First-principles data

InGaZnO4 (amorphous), O atom (of those within 4 Å) whose 1s level changes most at an O vacancy (charge +2) by HSE06 ΔSCF on r²SCAN geometries (remark: not checked against measurements; a learned potential made the glass; without the cell's charged background, about 0.2 eV higher per unit of positive charge; some sites include a lasting rearrangement of the glass) → mean O 1s binding-energy shift of the 6 sites coordinated by 3 In and 1 Ga, referenced to the mean for O in the defect-free film 0.24 eV, mean O 1s binding-energy shift of the 4 sites coordinated by 3 In and 1 Zn, referenced to the mean for O in the defect-free film 0.23 eV, mean O 1s binding-energy shift of the 6 sites coordinated by 1 In and 2 Ga, referenced to the mean for O in the defect-free film 0.58 eV, O 1s core-level shift (CLS) averaged over the 6 sites with 1 In, 1 Ga and 1 Zn as bonded neighbours, referenced to the mean O binding energy in the defect-free film 0.34 eV, O 1s core-level shift (CLS) averaged over the 9 sites with 1 In, 1 Ga and 2 Zn as bonded neighbours, referenced to the mean O binding energy in the defect-free film 0.65 eV, mean O 1s binding-energy shift of the 3 sites coordinated by 1 In and 2 Zn, referenced to the mean for O in the defect-free film -0.14 eV
amorphous SiO2 surface with Si-CH3 species at an areal density of 4.1 nm⁻², O atom (in a molecule with no bond to the surface; bonded to S; one of 2 alike) of intact adsorbed MeSO3H, coverage 0.69 × 10¹⁴ cm⁻² by HSE06 ΔSCF on r²SCAN+rVV10 geometries (remark: not checked against measurements; one small patch, and a learned potential made the glass) → O 1s CLS w.r.t. the S-bound O site of gas-phase MsOH -1.72 eV